Computed values

HfNb3O6 (R-3), Y substituting for Hf, 1 in 4
functional: MS-B86bl
remark: doubtful: the moment doesn't fit the electron count, so bands are partly filled on this k-mesh
calculated widest gap near the Fermi level: 1.159 eV
calculated gap between filled and empty levels: 0.000 eV